DFT results

DFT (LDA) gives D022 TiAl3 (space group I4/mmm) (+0.8% uniaxial strain along [001]) (remark: without LO-TO splitting) an ω_max(Γ) of 359 cm^-1.